DFT results

Calculations on the transition state of the gas-phase ligand exchange SiHCl3 + Al(C2H5)3 → SiHCl2CH2CH3 + Al(C2H5)2Cl (singlet path) with ωB97X-D3(BJ) yield a magnitude of the imaginary wavenumber of 58 cm^-1 and a Hirshfeld partial charge summed over the first reactant's atoms of -0.08 e.
With ωB97X-D3(BJ), we obtain for the transition state of the gas-phase reaction Hf(N(CH3)2)3Cp + SiH3NHSiH3 → Hf(N(SiH3)2)(N(CH3)2)2Cp + HN(CH3)2 (singlet path; second reactant: a molecular model of an imide bridge; surface modeled: silicon nitride) a magnitude of the imaginary wavenumber of 998 cm^-1, a r(Hf–H) for the extra bond linking the two reactants of 2.30 Å, a Mayer bond order of the additional Hf–H bond between the two reactants of 0.12 and a Hirshfeld partial charge summed over the first reactant's atoms of 0.14 e.
Calculations on the transition state of the gas-phase reaction MoOF4 + SiCl(OSiH3)3 → Mo(OSi(OSiH3)3)ClF4 (singlet path; second reactant: a molecular model of a chloride; surface modeled: silica) with ωB97X-D3(BJ) yield a magnitude of the imaginary wavenumber of 141 cm^-1 and a Hirshfeld partial charge summed over the first reactant's atoms of 0.00 e.
Calculations on the activated complex of the gas-phase reaction in which Si₂H₆ silylates SnCl₂ to yield Sn(SiH₃)Cl and SiH₃Cl (singlet path) with ωB97X-D3(BJ) yield a magnitude of the imaginary wavenumber of 245 cm^-1, a r(Sn–Si) for the extra bond linking the two reactants of 3.09 Å, a Mayer bond order of the additional Sn–Si bond between the two reactants of 0.24 and a Hirshfeld partial charge summed over the first reactant's atoms of 0.00 e.